When GaPd2Te(0 0 1) (Pmmn, no. 59) is calculated with r²SCAN, the work function φ is 4.98 eV.
When Ni3RuSi2(1 0 -1) (P21/m, no. 11) (no spin) is calculated with r²SCAN, the work function φ is 4.81 eV.
We ran r²SCAN on AlTa(1 0 0) (P4/mmm, no. 123) and found that its work function φ is 3.77 eV.
When BiHg8(1 -2 1) (P-1, no. 2) is calculated with r2SCAN+rVV10, the work function φ is 4.27 eV.
Experimentally, MoSi2 (I4/mmm) has a work function of 4.5 eV. When C11b MoSi2(1 0 1) is calculated with r2SCAN+rVV10, the work function φ is 5.13 eV.
We ran r²SCAN on the (010) surface of Hf2TiCo2Si3 (Cmcm) and found that its work function φ is 3.84 eV.
When eta-CFe2(1 2 0) is calculated with r2SCAN+rVV10, the work function φ is 4.86 eV.
We ran r²SCAN on Co5Fe(10-11) (P-3m1, no. 164) and found that its work function φ is 4.34 eV.